First-principles data

1. Na2Ga2SeTe3 (Fmm2): PET-MAD-S 1.6 (machine-learned potential) (remark: without LO-TO splitting) highest phonon wavenumber at q = 0 (without LO–TO splitting) 248 cm^-1
2. AsBaSb (P2$_{1}$/m), -1% uniaxial strain along [001]: DFT-r2SCAN volume per atom 33 Å^3/atom
3. C$_{4}$WZr$_{4}$ (I4/m): PET-OMat-S (machine-learned potential) ΔH$_{f}$ -0.7 eV atom⁻¹
4. AgHgLiS$_{4}$Si (Pc): SevenNet-l3i5 (machine-learned potential) volume per atom 22 Å^3/atom